First-principles data

At the HSE06 on r2SCAN geometries level, a Ga atom (with a share of the trapped electrons; neighbours O at 1.85, 1.98, 2.02 and 2.20 Å; nearest metal In at 2.74 Å; 1.72 Å from the defect) at an O vacancy (charge 0; the missing O was bonded to 1 In, 2 Ga and 1 Zn; nearest metals In at 1.2 Å, Ga at 1.7 Å, Ga at 2.3 Å, Zn at 2.6 Å and In at 3.6 Å) in a-InGaZnO<sub>4</sub> model prepared by cooling at 270 K/ps (remark: such values missed their lab check; a learned potential made the glass) shows a quadrupole coupling C_Q of ⁷¹Ga of -20.8 MHz and a field-gradient asymmetry η of 0.22.